First-principles data

Compound & Symmetry & System & experiment & Functional & Magnetic moment [μ_B/atom] \\
\hline
orthorhombic Fe3MoLi4P4 & Amm2, #38 & -3% biaxial strain in the (100) plane, other dimensions held & - & GGA-PBE & 0.2 \\
orthorhombic Ti2WHfO8 & Cmmm, #65 & -2% uniaxial strain along [100] & - & r²SCAN & 0.2 \\
Cs3CoBr5 & I4/mcm & spins ferromagnetic & - & PBEsol+U & 0.3 \\
monoclinic MnLiO2 & P2/c, #13 & at 6 GPa & - & PBE0 & 0.0 \\
monoclinic FeNi3 & C2/m, #12 & +1% biaxial strain in the (001) plane & unstrained Fe0.25Ni0.75 (Pm-3m): saturation moment per atom = 1.22 μB (single crystal, 300 K, atomically ordered, volume magnetization) & r²SCAN & 1.3 \\
cubic FeMnSr2O6 & Fm-3m, #225 & - & - & GGA-PBEsol & 0.7 \\
tetragonal Pt2CoFe2 & I4mm, #107 & - & - & LDA & 1.6 \\
trigonal RePbSe4 & P3m1, #156 & at 0.5 GPa & - & LDA & 0.1 \\